At the PBEsol level, rhombohedral SrPdBr6 (R-3, rhombohedral) shows a mean atomic volume of 29 Å3/atom. According to N12, trigonal ordered Cd0.75Zn0.25S0.75Te0.25 (P3m1, trigonal) (under uniaxial strain of +1% in the [11-20] direction) has a mean atomic volume of 26 Å3/atom.